DFT results

ruthenium [P63/mmc], Re_Ru at the unstable stacking fault along the 1/3[1-100] slip path on (0001) / r2SCAN / Bader charge on Re at the site closest to the fault plane: 0.32 e / nearest-neighbour distance of Re at the site closest to the fault plane: 2.63 Å / Bader charge of Re far from the fault: 0.36 e / shortest bond length of Re in the bulk-like region away from the fault: 2.635 Å / V_rel (far from the fault): 1.1 Å³
silver [Fm-3m], Re substituting for Ag at an intrinsic stacking fault (ISF) on (111) / r2SCAN / Bader charge on Re at the site closest to the fault plane: 0.20 e / nearest-neighbour distance of Re at the site closest to the fault plane: 2.88 Å / Bader charge of Re far from the fault: 0.20 e / shortest bond length of Re in the bulk-like region away from the fault: 2.876 Å / V_rel (far from the fault): -1.9 Å³
one Re atom on free-standing monolayer 1H-WS2 with one S vacancy in the upper face, where it lands from below / r2SCAN+rVV10 / net Bader charge of Re: 0.48 e / Hirshfeld moment on Re: 0.43 μ_B / N↑ − N↓: 1 μ_B / minimum Re–S separation: 2.25 Å / minimum Re–W separation: 2.29 Å